First-principles data

formula & space group & system & method & result \\
\hline
Rb2CuTaTe4 & No. 70 & - & DD-RSH-CAM with spin-orbit coupling & calculated energy gap 1.96 eV \\
V2Mo3O14 & Pmn21 & - & r2SCAN+U & G 45 GPa; Young's modulus (Y) 116 GPa \\
KY$_2$CuO$_4$ & P$\bar{3}$m1, No. 164 & - & r2SCAN+U & heat of formation -2.88 eV atom⁻¹ \\
LaFeC & P4$_2$/mmc, No. 131 & - & DFT (r2SCAN) & maximum atomic magnetic moment μ$_{max}$ 2.14 Bohr magnetons; J$_s$ 0.00 T; absolute value of the spin polarization at E$_F$ 0.00 %; energy change from FM to the most stable non-FM ordering -159 meV per magnetic atom \\
LiBa$_3$Ca$_4$ & R$\bar{3}$m, No. 166 & start: r²SCAN & G0W0@r2SCAN & τ$_e$ at 2 eV (G₀W₀) 2.5 fs; electron inelastic mean free path λ at 2 eV in the G0W0 approximation 0.5 nm; G0W0 hole lifetime at 2 eV 1.2 fs; G0W0 hole inelastic mean free path at 2 eV 0.7 nm; electron inelastic mean free path λ at 5 eV in the G0W0 approximation 0.1 nm \\
ordered Na$_{0.125}$Li$_{0.875}$Mg$_{0.5}$Cd$_{0.5}$Bi & I$\bar{4}$m2, No. 119 & - & r2SCAN+rVV10 & total magnetic moment per atom 0.00 Bohr magnetons per atom \\
LiCr(SeO3)2 & P3 & - & r2SCAN+U & mean atomic volume 12.7 Å³/atom \\
La$_2$RuN$_3$ & Immm, No. 71 & - & r2SCAN+rVV10 & density 7.57 g/cm3; energy relative to competing phases -32 meV/atom; E$_{coh}$ 6.09 eV atom⁻¹; D(E$_F$) 0.04 per eV per atom \\